Task: estimate the GFN1-xTB (tight binding) result for hexagonal SnSi4C7 (P-6, no. 174).
Answer: volume 13.3 Å³/atom

Q: What does GGA-PBE give for rhombohedral InBAsSb (R3m, no. 160)?
A: The volume is 23.8 Å³/atom.